First-principles data

formula & space group & system & method & remark & result \\
\hline
Al & #225 & Ti_Al-B_i pair, 108-atom host supercell & RPBE on rescaled r2SCAN geometries & not checked against measurements; the interaction reaches far, so further shells and periodic images may matter & E$_{bind}$ for the most energetically favourable geometry found (positive if bound) 0.284 eV \\
Ru & P63/mmc & Ti-P pair (Ti on Ru's site and P on Ru's site), 96-site supercell, 3.75 Å apart, on lattice sites 3.79 Å apart, sharing 4 host neighbours & RPBE on rescaled r2SCAN geometries & the same calculation in r2SCAN missed its lab check on indium's pairs in Cu and Ag; the interaction reaches far, so further shells and periodic images may matter & binding energy E$_b$ (positive values indicate an attractive interaction) -0.032 eV \\